DFT results

- rhombohedral NaGeSb (R3m): MS1 electron band mass 0.24 m0
- orthorhombic MgCd₄Te₅ (Imm2): BEEF-vdW cell volume per atom 36.8 Å3/atom
- tetragonal KNaZn₂Bi₂ (P4mm): PET-MAD-S 1.6 (machine-learned potential) formation energy -0.32 eV atom⁻¹
- CsCl-type RhMg: PET-OMAD-S (machine-learned potential) (remark: without LO-TO splitting) maximum zone-center phonon frequency (no LO-TO splitting) 284 1/cm
- Be2ZnCdSe4 (I-4): r²SCAN lowest zone-center optical phonon frequency (negative if imaginary) 72.70 1/cm
- Ni2AuCd (P4/mmm), -0.5% uniaxial strain along [100]: WC N(E) within ~0.2 eV of E_F 1.053 states/eV per atom, Fermi-surface average of v_F 2.744 10⁵ m/s
- tetragonal AgIn₅Se₈ (P4̄2m): PBEsol formation energy -0.46 eV atom⁻¹
- AuBiOTe (Cmme): OFR2 cell volume per atom 21.3 Å3/atom